Calculations on ordered Sc0.5Al0.5N (space group R3m) (at 4 GPa) with DFT (r2SCAN) (remark: doubtful) yield an electron effective mass m* of 1.71 mₑ.
With r²SCAN+SOC, we obtain for In4Rb2IClBr4 (space group Cmmm) an electron effective mass m* of 0.38 mₑ.
With DFT (r2SCAN), we obtain for La2Se2HF (space group P-6m2) an electron effective mass m* of 0.44 mₑ.
Calculations on CuAcTeO6 (space group P312) with AM05 (remark: doubtful: the gap is so narrow that the bands may be inverted) yield an electron effective mass m* of 1.21 mₑ.
Calculations on Hf3Si4C7 (space group R3m) with r²SCAN+rVV10+SOC yield an electron effective mass m* of 0.63 mₑ.
With rVV10, we obtain for PCl3 (phosphorus trichloride) (space group P-1) an electron effective mass m* of 0.99 mₑ.
Calculations on InAsO4 (indium arsenate) (space group I41/amd) with vdW-DF-cx yield an electron effective mass m* of 0.20 mₑ.
Calculations on Au2CdSnS4 (gold cadmium tin sulfide) (space group I-42m) with HISS yield an electron effective mass m* of 0.11 mₑ.